formula & case & theory & valence band maximum below the vacuum level [eV] \\
\hline
(100) spinel magnesium scandium sulfide surface & terminated by a half-occupied layer of Mg over 2 S, from the bulk band edges & HSE06 & 6.33 \\